formula & case & theory & remark & energy of reaction with all species adsorbed separately [eV] \\
\hline
the reaction Ru(CH2CHCH2)(CH2CHCH)(cod)* → Ru(CH2CHCH2)(cod)* + CH2CHCH* on Ru(0001) & cod: 1,5-cyclooctadiene & RPBE//rev-vdW-DF2 & this method puts whole depositions too far uphill & -0.31 \\